When Mg4ScLa5 in P4/mmm, no. 123 is calculated with DFT-r2SCAN, the partial DOS of La 5d states at E_F per eV and La atom is 1.29, the partial DOS of La 4f states at E_F per eV and La atom is 0.12 and the partial DOS of Sc 3d states at E_F per eV and Sc atom is 1.25.
When ThCr2Si2-type Ni2KSe2 in I4/mmm, no. 139 is calculated with DFT-r2SCAN, the partial DOS of Ni 3d states at E_F per eV and Ni atom is 0.77 and the partial DOS of Se 4p states at E_F per eV and Se atom is 0.51.
We ran DFT-r2SCAN on GaZn2MgSr in I4mm, no. 107 and found that its partial DOS of Sr 4d states at E_F per eV and Sr atom is 0.76, its partial DOS of Zn 3d states at E_F per eV and Zn atom is 0.009, its partial DOS of Ga 4s states at E_F per eV and Ga atom is 0.040 and its partial DOS of Ga 4p states at E_F per eV and Ga atom is 0.56.
We ran DFT-r2SCAN on In2Pt3NiLa2 in P3m1, no. 156 and found that its partial DOS of La 5d states at E_F per eV and La atom is 0.51, its partial DOS of La 4f states at E_F per eV and La atom is 0.076, its partial DOS of Ni 3d states at E_F per eV and Ni atom is 0.42, its partial DOS of Pt 5d states at E_F per eV and Pt atom is 0.16, its partial DOS of In 5s states at E_F per eV and In atom is 0.046 and its partial DOS of In 5p states at E_F per eV and In atom is 0.58.
When Ti6NbRh5 in Immm is calculated with DFT-r2SCAN, the partial DOS of Ti 3d states at E_F per eV and Ti atom is 0.66, the partial DOS of Nb 4d states at E_F per eV and Nb atom is 0.31 and the partial DOS of Rh 4d states at E_F per eV and Rh atom is 0.41.
When Al3AgSc3Si2 in P-62m, no. 189 is calculated with DFT-r2SCAN, the partial DOS of Sc 3d states at E_F per eV and Sc atom is 0.91, the partial DOS of Ag 4d states at E_F per eV and Ag atom is 0.15, the partial DOS of Al 3p states at E_F per eV and Al atom is 0.28 and the partial DOS of Si 3p states at E_F per eV and Si atom is 0.26.
When SnGaCu2La in P4/nmm, no. 129 is calculated with DFT-r2SCAN, the partial DOS of Sn 5p states at E_F per eV and Sn atom is 0.36.
When TaIr2Si in Cmcm, no. 63 is calculated with DFT-r2SCAN, the partial DOS of Ir 5d states at E_F per eV and Ir atom is 0.43, the partial DOS of Ta 5d states at E_F per eV and Ta atom is 0.28 and the partial DOS of Si 3p states at E_F per eV and Si atom is 0.14.